Calculated properties

Task: estimate the DFT-PBEsol result for Hf<sub>3</sub>CaN<sub>4</sub> (#65).
Answer: shear modulus 176 GPa and Young's modulus 422 GPa

Task: estimate the DFT-r2SCAN result for Zr5Pd5Cu2Au8 (P2/c).
Answer: shear modulus 48 GPa and Young's modulus 132 GPa

Task: estimate the r²SCAN+rVV10 result for ordered K<sub>0.5</sub>Na<sub>0.5</sub>BiSe<sub>2</sub> (#10).
Answer: shear modulus 23 GPa and Young's modulus 58 GPa

Q: What does DFT-r2SCAN give for Nb<sub>2</sub>BaO<sub>4</sub> (#19)?
A: The shear modulus is 65 GPa and the Young's modulus is 171 GPa.